amorphous indium gallium oxide with an atomic In:Ga ratio of 2:1, In atom (bonded to 5 O and 1 H; to 5 O without the defect; 1.98 Å from the defect) at interstitial H (charge -1; as H on metal; nearest metals In at 1.8 Å, In at 2.0 Å, Ga at 2.7 Å, In at 3.5 Å and In at 3.6 Å) by r²SCAN (remark: not checked against measurements; a learned potential made the glass; usually not the lowest form at this charge; includes a lasting rearrangement of the glass; without the cell's charged background, about 0.2 eV higher per unit of positive charge; with the core hole its sign may differ) -> initial-state contribution to the In 1s binding energy shift from the average over In atoms in the defect-free film 0.28 eV, ΔEB(In 1s, initial state) with respect to the same site in the defect-free cell 0.24 eV
amorphous In-Ga-Zn oxide (In:Ga:Zn = 3:1:1), In atom (neighbours O at 2.11, 2.12, 2.18, 2.19 and 2.45 Å; H at 1.85 Å; nearest metal Zn at 3.18 Å; 1.85 Å from the defect) at an O vacancy holding one H (charge -1; as H on metal; the missing O was bonded to 3 In and 1 Zn; nearest metals In at 2.0 Å, Zn at 2.2 Å, In at 2.3 Å, In at 2.3 Å and Ga at 3.0 Å) by r²SCAN (remark: not checked against measurements; a learned potential made the glass; it may ionize in a larger cell; metals trap two of the electrons, and in HSE06 such forms are almost never as stable as charge +1; includes a lasting rearrangement of the glass; without the cell's charged background, about 0.2 eV higher per unit of positive charge; with the core hole its sign may differ) -> initial-state contribution to the In 1s binding energy shift from the average over In atoms in the defect-free film -0.09 eV, ΔEB(In 1s, initial state) with respect to the same site in the defect-free cell 0.02 eV